DFT results

the cubic SrS(100)/tetragonal AlGaAs2(100) [zincblende (110)] heterointerface was studied in r2SCAN+rVV10 with HSE06 band edges, where its valence-band edge of SrS above that of AlGaAs2 equals -1.48 eV and its conduction-band edge of SrS above that of AlGaAs2 equals 0.184 eV.
the tetragonal MgF2(101)/orthorhombic Gd3GaO6(110) heterointerface was studied in r2SCAN+rVV10 with HSE06 band edges (remark: 4f levels left out), where its valence-band edge of MgF2 above that of Gd3GaO6 equals -3.59 eV and its conduction-band edge of MgF2 above that of Gd3GaO6 equals 0.720 eV.